First-principles data

LiPbSb [P4/nmm]; r2SCAN; hole mass (harmonic mean over directions) 0.119 m_e